First-principles data

Q: What does LAK on r²SCAN geometries give for an In atom (bonded to 4 O and 1 H; to 4 O without the defect; 2.30 Å from the defect) at interstitial H (charge -1; as H on metal; nearest metals Zn at 1.6 Å, Zn at 1.7 Å, In at 2.3 Å, Ga at 3.3 Å and Zn at 3.5 Å) in low-density a-InGaZnO4 model with ρ = 5.53 g·cm⁻³ (remark: such values missed their lab check, which had only other elements; a learned potential made the glass; usually not the lowest form at this charge)?
A: The quadrupole coupling C_Q of ¹¹⁵In is 191 MHz.